The 12 non-hydroxyl O atoms (those within 4 Å of the defect) at interstitial H (charge +1; as a hydroxyl; nearest metals Zn at 2.3 Å, In at 2.6 Å, In at 2.6 Å, Zn at 2.6 Å and In at 2.9 Å) in amorphous In-Zn oxide (In:Zn = 2:1) was studied in r2SCAN (remark: not checked against measurements; a learned potential made the glass; without the cell's charged background, about 0.2 eV higher per unit of positive charge), where its mean initial-state ΔEB(O 1s) relative to the same atoms with no defect equals 0.03 eV.
The 11 O atoms (those within 4 Å of the defect) at interstitial H (charge -1; as H on metal; nearest metals Zn at 1.6 Å, In at 2.1 Å, In at 2.9 Å, In at 3.0 Å and In at 3.1 Å) in non-crystalline In–Ga–Zn oxide with [In]:[Ga]:[Zn] = 4:2:3 was studied in r2SCAN (remark: not checked against measurements; a learned potential made the glass; usually not the lowest form at this charge; without the cell's charged background, about 0.2 eV higher per unit of positive charge), where its mean initial-state ΔEB(O 1s) relative to the same atoms with no defect equals -0.16 eV.
Within r2SCAN, the 14 non-hydroxyl O atoms (those within 4 Å of the defect) at interstitial H (charge +1; as a hydroxyl; nearest metals Zn at 2.4 Å, Zn at 2.4 Å, Ga at 2.7 Å, In at 2.9 Å and Zn at 3.4 Å) in low-density amorphous structure of InGaZnO4 at 4.75 grams per cubic centimetre (remark: not checked against measurements; a learned potential made the glass; without the cell's charged background, about 0.2 eV higher per unit of positive charge) is found to have a mean initial-state ΔEB(O 1s) relative to the same atoms with no defect of 0.15 eV.
Within r2SCAN, the 12 O atoms (those within 4 Å of the defect) at an O vacancy (charge +2; the missing O was bonded to 3 In and 1 Zn; nearest metals Zn at 2.1 Å, In at 2.5 Å, In at 2.8 Å, In at 2.9 Å and Zn at 3.2 Å) in non-crystalline In–Ga–Zn oxide with [In]:[Ga]:[Zn] = 5:1:3 (remark: not checked against measurements; a learned potential made the glass; includes a lasting rearrangement of the glass; without the cell's charged background, about 0.2 eV higher per unit of positive charge) is found to have a mean initial-state ΔEB(O 1s) relative to the same atoms with no defect of -0.09 eV.
Within r2SCAN, the 11 O atoms (those within 4 Å of the defect) at an O vacancy holding one H (charge -1; as H on metal; the missing O was bonded to 2 In, 1 Ga and 1 Zn; nearest metals Zn at 1.9 Å, Ga at 2.0 Å, In at 2.1 Å, In at 2.4 Å and Ga at 3.4 Å) in amorphous In-Ga-Zn oxide (In:Ga:Zn = 3:1:2) (remark: not checked against measurements; a learned potential made the glass; it may ionize in a larger cell; metals trap two of the electrons, and in HSE06 such forms are almost never as stable as charge +1; without the cell's charged background, about 0.2 eV higher per unit of positive charge) is found to have a mean initial-state ΔEB(O 1s) relative to the same atoms with no defect of 0.12 eV.
The 12 O atoms (those within 4 Å of the defect) at an O vacancy holding one H (charge +1; as H on metal; the missing O was bonded to 1 In and 2 Ga; nearest metals In at 1.9 Å, Ga at 2.4 Å, Ga at 2.7 Å, Zn at 3.2 Å and Zn at 3.3 Å) in non-crystalline In–Ga–Zn oxide with [In]:[Ga]:[Zn] = 2:1:1 was studied in r2SCAN (remark: not checked against measurements; a learned potential made the glass; without the cell's charged background, about 0.2 eV higher per unit of positive charge), where its mean initial-state ΔEB(O 1s) relative to the same atoms with no defect equals -0.04 eV.
The 9 O atoms (those within 4 Å of the defect) at interstitial H (charge -1; as H on metal; nearest metals Zn at 1.9 Å, In at 2.0 Å, In at 2.2 Å, Zn at 3.2 Å and Ga at 3.3 Å) in amorphous In-Ga-Zn oxide (In:Ga:Zn = 5:1:6) was studied in r2SCAN (remark: not checked against measurements; a learned potential made the glass; usually not the lowest form at this charge; without the cell's charged background, about 0.2 eV higher per unit of positive charge), where its mean initial-state ΔEB(O 1s) relative to the same atoms with no defect equals -0.20 eV.
The model's 2 O atoms bonded to two Zn and one In in the amorphous InGaZn4O7 in a stack of amorphous Al2O3 on an amorphous InGaZn4O7 substrate was studied in PBEsol on HSE06 geometries (remark: atoms' shifts narrowly missed their lab check; one small model of the interface), where its mean initial-state O 1s BE shift vs. the mean line inside the a-InGaZn4O7 equals -0.30 eV, its minimum initial-state O 1s core-level shift relative to the mean line inside the amorphous InGaZn4O7 equals -0.33 eV and its upper end of the range of initial-state O 1s binding-energy shifts from the average line inside the a-InGaZn4O7 equals -0.28 eV.